* ZnSiO3 (space group Ibam, #72), Ga_Si, 1 in every 12 substituted: AM05 net spin moment of the cell 0.917 μB, largest spin moment on one atom 0.216 μB
* RbCl2F (space group P4/mmm, #123), neutral Li_i, simulation box of 32 atoms: r2SCAN net spin moment of the cell 1 μB, largest spin moment on one atom 0.406 μB
* ε-FeSi, Ir_Fe, 1 in every 16 substituted: PBEsol net spin moment of the cell 1 μB, largest spin moment on one atom 0.120 μB
* corundum-type Ga2O3, Au_Ga, 25% Au-doped: MGGAC net spin moment of the cell 2 μB, largest spin moment on one atom 0.984 μB
* HgZn2SSe2 (space group P3m1, #156), Li_Hg, 1 in every 4 substituted: r2SCAN (remark: doubtful: the moment doesn't fit the electron count, so bands are partly filled on this k-mesh) net spin moment of the cell 0.556 μB, largest spin moment on one atom 0.125 μB
* Li2SiTeO6 (space group R3, #146), Nb_Te, 1 in every 7 substituted: r2SCAN net spin moment of the cell 1 μB, largest spin moment on one atom 0.143 μB
* NaBaGaF6 (space group P312, #149), neutral Cu_i, simulation box of 27 atoms: optB88-vdW net spin moment of the cell 1 μB, largest spin moment on one atom 0.414 μB
* FeTi2O5 (space group P-1, #2), F_O (next to 2 Fe and 2 Ti), 1 in every 20 substituted: r2SCAN net spin moment of the cell 1 μB, largest spin moment on one atom 3.578 μB
* In4N2PAs (space group P-42m, #111), Si_P, 1 in every 4 substituted: LDA (remark: doubtful) net spin moment of the cell 0.180 μB, largest spin moment on one atom 0.042 μB
* Zr3GeO8 (space group I-42m), Cu substituting for Zr (4-fold site), 1 in 12: PBEsol net spin moment of the cell 1 μB, largest spin moment on one atom 0.426 μB
* Hf3TiO8 (space group P-43m, #215), P_O (3-fold site), 1 in every 16 substituted: TM net spin moment of the cell 1 μB, largest spin moment on one atom 0.275 μB
* LiZn2GaO4 (space group I-42m, #121), Cu_Zn, 1 in every 8 substituted: r2SCAN+D4 net spin moment of the cell 1 μB
* GeCu2O4 (space group C2/c, #15), Nb_Ge, 1 in every 4 substituted: PBEsol (remark: doubtful: it relaxed to a cell whose proportions differ from the given one's by over 8%) net spin moment of the cell 0.001 μB, largest spin moment on one atom 0.513 μB
* pyrochlore Gd2Sn2O7, Sr_Gd, 1 in every 8 substituted: PBEsol net spin moment of the cell 48 μB, largest spin moment on one atom 6.847 μB
* LaAuPb (space group Cmc21, #36), Ce_La, 1 in every 8 substituted: PBEsol net spin moment of the cell 1 μB, largest spin moment on one atom 0.892 μB
* Y6ScInN8 (space group P2/m), Si substituting for N (site 3 of 4), 1 in 16: r2SCAN+D3(BJ) net spin moment of the cell 1 μB, largest spin moment on one atom 0.223 μB
* Y7RuI12 (space group R-3, #148), Zr_Y (6-fold site), 1 in every 14 substituted: HSE12s net spin moment of the cell 6.919 μB, largest spin moment on one atom 1.638 μB
* MnI2O6 (space group P21), N substituting for O (site 6 of 6), 8.33% N: r2SCAN (remark: not the ground state) net spin moment of the cell 9 μB, largest spin moment on one atom 4.456 μB
* Mn3Rh2Se8 (space group C2/m), Fe substituting for Mn (site 1 of 2), 1 in 6: HSE06 (remark: not the ground state) net spin moment of the cell 21 μB, largest spin moment on one atom 4.564 μB
* Mg2BiPO6 (space group Cmcm, #63), Ge_Bi, 1 in every 4 substituted: PBEsol net spin moment of the cell 1 μB, largest spin moment on one atom 0.189 μB
* Cs4KCuO2Se (space group P4/mmm, #123), I_Se, 1 in every 4 substituted: r2SCANh (remark: doubtful) net spin moment of the cell 1 μB
* ZnHfN2 (space group I-42d), neutral N vacancy, 32-atom cell: r2SCAN+rVV10 net spin moment of the cell 1 μB, largest spin moment on one atom 0.052 μB
* KCl3 (space group P-1, #2), Te_Cl (4-fold site), 1 in every 24 substituted: r2SCAN+D3(BJ)-ATM net spin moment of the cell 1 μB, largest spin moment on one atom 0.401 μB
* Sc2InN3 (space group P2/m, #10), neutral Va_In, simulation box of 24 atoms: LDA net spin moment of the cell 0.978 μB, largest spin moment on one atom 0.355 μB
* Al7P2As3Sb2 (space group R3m), neutral Al interstitial, 56-atom cell: r2SCAN+D3(BJ) (remark: doubtful) net spin moment of the cell 0.333 μB, largest spin moment on one atom 0.071 μB
* Ag2CoAlF7 (space group Imma), neutral F vacancy (next to 1 Al), 44-atom cell: PBEsol (remark: doubtful: the cell isn't fully relaxed) net spin moment of the cell 13 μB, largest spin moment on one atom 2.723 μB
* Nd2Pt2O7 (space group Fd-3m, #227), neutral Va_O (next to 4 Nd), simulation box of 44 atoms: r2SCAN (remark: doubtful) net spin moment of the cell 25.78 μB, largest spin moment on one atom 2.807 μB
* CaRuO4 (space group I41/amd, #141), Os_Ru, 1 in every 8 substituted: r2SCAN net spin moment of the cell 0.000 μB, largest spin moment on one atom 0.892 μB
* dolomite-type BaB2SnO6, In_Sn, 1 in every 4 substituted: r2SCAN net spin moment of the cell 1 μB, largest spin moment on one atom 0.081 μB
* SrMn2F6 (space group C2/m), Cr substituting for Mn, 1 in 8: r2SCAN+rVV10 (remark: not the ground state) net spin moment of the cell 39 μB, largest spin moment on one atom 4.378 μB
* BaY2O4 (space group Cmcm, #63), neutral Va_O (next to 3 Y), simulation box of 28 atoms: PBEsol (remark: doubtful) net spin moment of the cell 0.167 μB, largest spin moment on one atom 0.008 μB
* Ba2RuAlO6 (space group R-3m), neutral Al vacancy (site 2 of 2), 40-atom cell: MS0 (remark: not the ground state) net spin moment of the cell 9 μB, largest spin moment on one atom 1.867 μB